Computed values

crystal; symmetry; case; theory; theoretical minimum direct energy gap [eV]; experimental value
monoclinic Se; No. 14; biaxially strained by -1% in the (001) plane; HSE06@PBE; 1.930; unstrained Se (β, P21/c): band gap 1.74 eV